Calculated properties

gas-phase dissociation SnCl3(StBu) → SnCl3 + StBu; PBE0-D3(BJ)//ωB97X-D3(BJ) (remark: not checked against measurements); 0 K bond dissociation energy 2.79 eV
aluminum (space group Fm-3m), In at a substitutional site; LAK + defect scattering theory; residual resistivity increase per at.% of defects, dilute limit 0.267 μΩ cm per at.%